| Compound | Space group | Theory | 450 nm reflectance [%] | 550 nm reflectance [%] | 633 nm reflectance [%] | 650 nm reflectance [%] |
|---|---|---|---|---|---|---|
| Ac2Ga7Mg | P-4m2 | DFT (r2SCAN) | 63 | 61 | 61 | 62 |
| Ca12GaZn6 | Im-3 | DFT (r2SCAN) | 57 | 64 | 71 | 71 |
| Co3Mg2Zn | R-3m | DFT (r2SCAN) | 55 | 55 | 61 | 61 |
| AlPd12Ti3 | P4/mmm | DFT (r2SCAN) | 60 | 66 | 68 | 67 |
| MgS6Ta3 | P6322 | DFT (r2SCAN) | 37 | 31 | 30 | 29 |
| AlMgZn3 | P21/m | DFT (r2SCAN) | 82 | 79 | 76 | 76 |
| C4PtTi6 | Cmcm | DFT (r2SCAN) | 48 | 47 | 45 | 45 |
| Au4InZn2 | R-3m | DFT (r2SCAN) | 77 | 81 | 85 | 85 |
| In5Rh | Pmma | DFT (r2SCAN) | 67 | 69 | 71 | 71 |
| Co9MnNb2 | P4/mmm | DFT (r2SCAN) | 63 | 62 | 62 | 62 |
| Al3CaPd | P21/m | DFT (r2SCAN) | 55 | 58 | 60 | 61 |
| Pt2RhW | I-4m2 | DFT (r2SCAN) | 65 | 65 | 60 | 60 |
| BaBi2Pd2 | P21/m | r2SCAN+rVV10 | 33 | 38 | 54 | 55 |
| Pd4Sr2Zn5 | Fmmm | DFT (r2SCAN) | 49 | 62 | 69 | 69 |
| NbPt4Rh4 | I4/mmm | DFT (r2SCAN) | 69 | 68 | 67 | 67 |
| Co6Si6Ti | P6/mmm | DFT (r2SCAN) | 41 | 41 | 42 | 42 |